First-principles data

## HgAu₂Se₂ (C2/m), 197Au nuclear gamma resonance (NGR) spectrum
r²SCAN+rVV10 results
quadrupole splitting (Au): -5.17 mm/s
field gradient Vzz (Au): -48.6 ×10²¹ V/m²
field gradient's asymmetry (Au): 0.11